First-principles data

1. orthorhombic Ir<sub>3</sub>Si (Cmcm): r2SCAN meta-GGA bulk modulus B<sub>0</sub> 305 GPa
2. LiMnI4 (P2/m): r²SCAN+rVV10 volume 31.9 Å^3/atom
3. rhombohedral YSb<sub>3</sub>Se<sub>6</sub> (R3m): r2SCAN meta-GGA calculated energy band gap 0.65 eV
4. scheelite-type BaWO<sub>4</sub>: HSE06 hybrid DFT calculated direct band gap 6.39 eV
5. orthorhombic InGaS<sub>3</sub> (Cmc2<sub>1</sub>): HSE06+D3 formation enthalpy -0.78 eV per atom
6. monoclinic Sr<sub>2</sub>Ag<sub>3</sub>In (Cm): r²SCAN+rVV10 magnetic moment 0.00 μB per atom
7. monoclinic Zn<sub>15</sub>SnSi<sub>16</sub>As<sub>16</sub>P<sub>16</sub> (C2): HSEsol calculated SOC-corrected band gap 0.48 eV, calculated density 4.20 g/cm3, energy above the lowest-energy combination of other phases 37 meV atom⁻¹
8. rhombohedral Mn<sub>4</sub>Co<sub>5</sub>Ga (R-3m), (01-15)-oriented surface: r2SCAN meta-GGA surface formation energy 2.18 J/m²
9. orthorhombic Dy<sub>3</sub>Cu<sub>4</sub>Sn<sub>4</sub> (Immm), (011)-oriented surface: RPBE (remark: on (011), N next to Dy, H to Dy and Sn) activation barrier E<sub>a</sub> for dissociating gaseous NH<sub>3</sub> on the surface, calculated with the RPBE functional 0.34 eV, DFT-RPBE NH<sub>3</sub> dissociation barrier relative to the adsorbed molecule 1.22 eV, NH<sub>3</sub> dissociation TS energy (RPBE) 0.342 eV, dissociative chemisorption energy of NH<sub>3</sub> with fragments on neighbouring sites at the RPBE level -0.11 eV
10. hexagonal SnTa<sub>3</sub>S<sub>6</sub> (P6<sub>3</sub>/mcm): r²SCAN, for its lowest face specific surface energy 0.17 J/m², work function Φ 4.21 eV
11. triclinic CeHf<sub>3</sub>O<sub>8</sub> (P1): r2SCAN meta-GGA self-trapped hole level depth 1.48 eV, energy gain upon hole self-trapping 0.567 eV
12. cubic ZrTi<sub>3</sub>N<sub>4</sub> (Pm-3m): r²SCAN+rVV10 magnetic moment 0.00 μB per atom
13. monoclinic Ag<sub>2</sub>InGaO<sub>4</sub> (P2/m): r2SCAN meta-GGA calculated density 7.24 g/cm3, energy above the lowest-energy combination of other phases 28 meV atom⁻¹, cohesion energy 4.10 eV per atom
14. cubic CeB<sub>12</sub> (Fm-3m), (210)-oriented surface: r2SCAN meta-GGA surface formation energy 2.91 J/m²
15. orthorhombic Hf<sub>3</sub>CSb (Cmcm), (150)-oriented surface: r2SCAN meta-GGA surface formation energy 1.64 J/m²
16. LaP5 (P21/m): r2SCAN meta-GGA volume 22.1 Å^3/atom